First-principles data

SiF3 adsorbed on Si-terminated CoSi2(111) by rev-vdW-DF2 (remark: this method missed its lab check) => formation energy referenced to gas-phase HF, SiH4 and H2 -4.72 eV
H adatom on Al/Ni-terminated NiAl(110) at an initial I coverage of 4.3 nm⁻², 0.94 nm² cell by rev-vdW-DF2 (remark: this method missed its lab check on clean surfaces) => formation energy E_f with respect to gaseous H2 -0.13 eV, adsorption energy relative to that on the clean surface (positive = destabilized) 0.18 eV
SiF3 adsorbed on Mo(321) by RPBE//rev-vdW-DF2 (remark: the same calculation in rev-vdW-DF2 missed its lab check) => formation energy referenced to gas-phase HF, SiH4 and H2 -4.21 eV
Cl_i in a-InGaZnO4 (quench rate 3 K/ps), at a site where it rests at charge -1 as a chloride ion, with Cl bonded to Zn at 2.33 Å, Ga at 2.35 Å, Fermi level at the conduction band minimum, against ½Cl2 by HSE06 hybrid DFT (remark: a learned potential made the glass; not checked against measurements; one site in one model) => E_form, charge state -1 -0.30 eV
NH2NH adsorbed on Ru(0001) already carrying 9.8 F adatoms per square nanometre, 1.02 nm² cell by r²SCAN+rVV10//rev-vdW-DF2 (remark: the same calculation in rev-vdW-DF2 missed its lab check on clean surfaces) => formation energy w.r.t. NH3(g) + H2(g) -0.54 eV, adsorption energy relative to that on the clean surface (positive = destabilized) -0.60 eV
an interstitial O2 molecule in amorphous In-Zn oxide (In:Zn = 1:5), mean over sites beside voids, Fermi level at the conduction band minimum, against O2 gas by HSE06 hybrid DFT (remark: a learned potential made the glass; not checked against measurements, and a related check on crystals missed; without dispersion) => E_form, charge state -1 0.60 eV, E_form, charge state -2 0.25 eV
adsorbed cyclic CH2CH2CHCHCH on the RhAl(110) surface exposing both Al and Rh by RPBE//rev-vdW-DF2 (remark: the same calculation in rev-vdW-DF2 missed its lab check) => formation energy w.r.t. CH4(g) + H2(g) 5.93 eV
Cp adsorbed on Rh(111) precovered with 3.0 I per nm², 1.01 nm² cell by RPBE//rev-vdW-DF2 (remark: the same calculation in rev-vdW-DF2 missed its lab check on clean surfaces) => formation energy w.r.t. CH4(g) + H2(g) 5.82 eV, adsorption energy relative to that on the clean surface (positive = destabilized) 0.27 eV